According to DD-PBE0 on HSE06 geometries, a beryllium-for-silicon substitution in 4H-silicon carbide (4H polytype, charge -1, spin 1/2, on the hexagonal site of Si, about Cs symmetry) has a net spin on all the Be atoms of 0.05 electrons, a net spin on all the C atoms of 0.90 electrons and a net spin on all the Si atoms of 0.05 electrons.